Calculated properties

Within r²SCAN+rVV10, Ba4Bi3HgO12 in #88 is found to have a heat of formation of -1.95 eV atom⁻¹.

Measurements on GaN (P63mc) find a thermal conductivity of 2 W/(cm K) (single crystal, 1e+18 carriers per cm³, along c, 298 K, n-type, laser flash). gallium nitride (temperature: 300) was studied in HSE06, where its phonon thermal conductivity along c at room temperature from Boltzmann transport calculations with the HSE06 hybrid functional equals 231.85 W/mK and its increase in lattice thermal conductivity on isotopic purification at room temperature (HSE06) equals 35.6 %.

AlO3Rh in #12 was studied in HSE06, where its computed bandgap equals 3.38 eV.

O8V3Zr in #7 was studied in r²SCAN+U, where its bulk modulus B equals 208 GPa.

Within r2SCAN, interstitial Zn in K2Sb6Sn2Zn3 in #217 is found to have a change in the cell's net magnetic moment due to a single zinc interstitial of 0.00 μ_B.

sulvanite-type Cu3VTe4 in P-43m (temperature: 300) was studied in r²SCAN+rVV10, where its lattice contribution to the c-axis thermal conductivity at room temperature from Boltzmann transport theory at the r2SCAN level equals 6.90 W/mK.

LiAgAl2S4 in I-4 was studied in HSE06+D3, where its computed E_g (direct) equals 4.23 eV, its ρ equals 3.14 g/cm³ and its signed distance to the hull of all other phases (positive above) equals -1 meV/atom.

Within r2SCAN, BeNi2Si3 in #115 is found to have a bulk modulus B of 167 GPa.

Within r2SCAN, TiTaRe2 in P3m1 is found to have a heat of formation of -0.22 eV atom⁻¹.

Within r2SCAN, the (0001) facet of Ga2Pt2Zn in #164 is found to have a surface energy γ of 1.19 J/m2.

Within HSEsol, NO5Ta2Y in #7 is found to have an atomic volume of 12.0 Å³/atom.

Cs8Pt in #87 (compare: mixture) was studied in RPBE, where its volume V from the Hammer–Hansen–Nørskov functional (RPBE) equals 103.76 Å³/atom and its RPBE formation energy equals 0.037 eV atom⁻¹.

half-Heusler PtSnZr was studied in PBEsol, where its shear modulus of elasticity equals 69 GPa and its modulus of elasticity equals 179 GPa.

GeMn3O8 in #12 was studied in HSE06, where its atomic volume equals 9.2 Å³/atom.

Within r²SCAN+rVV10, CdI4Mg in #82 is found to have a magnetic moment per atom of 0.00 Bohr magnetons per atom.

The (21-31) facet of Be2CuGe3Hf3 in #189 was studied in r2SCAN, where its surface energy γ equals 1.91 J/m2.

Within r²SCAN+U, Ag3CuO4 in #15 is found to have a heat of formation of -0.35 eV atom⁻¹.

Within r2SCAN, C6ScV5 in #12 is found to have an atomic volume of 9.4 Å³/atom.

Within r²SCAN+rVV10, AsScTeZr in #160 is found to have a heat of formation of -1.40 eV atom⁻¹.

Within r2SCAN, the (112) facet of BeLa2O4 in #62 (remark: perhaps lowered by a distortion) is found to have a surface energy γ of 0.69 J/m2.

Within r2SCAN, Be7Si2Ti3 in #8 is found to have a ρ of 3.40 g/cm³, an E_coh of 4.53 eV atom⁻¹ and a total DOS at the Fermi energy of 0.204 per eV per atom.

Within r2SCAN, B2O3NH3 in P1 is found to have a magnetic moment per atom of 0.00 Bohr magnetons per atom.

BeSe2Zn in #115 was studied in r2SCAN, where its heat of formation equals -0.87 eV atom⁻¹.

InKTe2 in #140 was studied in HSE06, where its computed E_g (direct) equals 1.99 eV.

The (0001) surface of Mg2Nb3AlB12 in P6/mmm was studied in r2SCAN, where its work function equals 3.74 eV.

Within r2SCAN, La3Sb5Sc3Te in #156 is found to have a heat of formation of -1.36 eV atom⁻¹.

As2PbPo4 in #12 was studied in r²SCAN+rVV10, where its shear modulus of elasticity equals 18 GPa and its modulus of elasticity equals 44 GPa.

Within HSE06, Ge2O6V in #136 (temperature: 300) (remark: without scattering by spins) is found to have a κ_L along the highest-κ_L direction (BTE, HSE06, 300 K) of 31.73 W/mK, an average isotopically pure lattice thermal conductivity at room temperature (BTE, HSE06) of 26.01 W/mK, a phonon thermal conductivity along a at room temperature from the BTE with HSE06 force constants of 21.96 W/mK, a κ_L along b at room temperature (BTE, HSE06) of 21.96 W/mK and a phonon thermal conductivity along c at room temperature from Boltzmann transport calculations with the HSE06 hybrid functional of 31.73 W/mK.

Within r²SCAN+rVV10, O3SbTl in #182 is found to have a heat of formation of -1.43 eV atom⁻¹.

Within r2SCAN, the (0001) surface of Hf3In2P2 in R-3m is found to have a work function of 3.94 eV.

Within r2SCAN, the (010) surface of wolframite-type ScNbO4 in P2/c is found to have an ionization potential (IP) of 7.34 eV.

Within r2SCAN, OsTi2W in #225 is found to have a computed bandgap of 0.00 eV.